compound  system  functional  remark  result
the gas-phase protolysis Rh(acac)(cod) + CH3CH(CH3)OH → Rh(CH3CH(CH3)O)(cod) + Hacac  Hacac: acetylacetone (enol), acac: acetylacetonate, cod: 1,5-cyclooctadiene  r²SCAN-D4//ωB97X-D3(BJ)  the same calculation in ωB97M-V missed its lab check on transition metals' reaction enthalpies  ΔrH(298 K) 117.9 kJ/mol
protonolysis reaction SiHCl3(g) + (CH3)3CNH2(g) → SiHCl2NHC(CH3)3(g) + HCl(g)  -  PBE0-D3(BJ)//ωB97X-D3(BJ)  -  ΔrH(298 K) 17.2 kJ/mol
ligand redistribution Hf(CH3)Cl3(g) + Al(CH3)3(g) → Hf(CH3)2Cl2(g) + Al(CH3)2Cl(g)  -  ωB97M-V//ωB97X-D3(BJ)  not checked against measurements  ΔrH(298 K) 23.3 kJ/mol; reaction free energy ΔG at 100 °C and 1 bar 17.1 kJ/mol; reaction free energy ΔG at 200 °C and 1 bar 15.3 kJ/mol; reaction free energy ΔG at 300 °C and 1 bar 13.5 kJ/mol; reaction free energy ΔG at 400 °C and 1 bar 11.7 kJ/mol
gas-phase Ir(Me-amd)(CO)2 + CH3 -> Ir(CH3NC(CH3)NCH2)(CO)2 + CH4  Me-amd: N,N'-dimethylacetamidinate  ωB97M-V//ωB97X-D3(BJ)  this method missed its lab check on transition metals' reaction enthalpies  ΔrH(298 K) -73.6 kJ/mol; reaction free energy ΔG at 100 °C and 1 bar -65.4 kJ/mol; reaction free energy ΔG at 200 °C and 1 bar -63.8 kJ/mol; reaction free energy ΔG at 300 °C and 1 bar -62.2 kJ/mol; reaction free energy ΔG at 400 °C and 1 bar -60.6 kJ/mol
the gas-phase protolysis SiCl(CH3)2(N(CH3)2) + HCl → SiCl2(CH3)(N(CH3)2) + CH4  -  PW6B95-D3(BJ)//ωB97X-D3(BJ)  -  ΔrH(298 K) -101.9 kJ/mol
gas-phase reaction MoO2(acac)2 + C6H5OH → MoO(OC6H5)(acac)2(OH)  second reactant: a molecular model of a phenolic hydroxyl; surface modeled: an oxidised carbon mask, or a resist; acac: acetylacetonate  r²SCAN-D4//ωB97X-D3(BJ) (ωB97X-V for some structures)  not checked against measurements  ΔrH(298 K) 8.6 kJ/mol
protonolysis reaction PtF6(g) + HBr(g) → PtBrF5(g) + HF(g)  -  PW6B95-D3(BJ)//ωB97X-D3(BJ)  the same calculation in ωB97M-V missed its lab check on transition metals' reaction enthalpies; strong spin-orbit coupling is left out  ΔrH(298 K) -129.0 kJ/mol
abstraction SiH(CH3)3(g) + NH2(g) → SiH(CH2)(CH3)2(g) + NH3(g)  -  PW6B95-D3(BJ)//ωB97X-D3(BJ)  -  ΔrH(298 K) -22.8 kJ/mol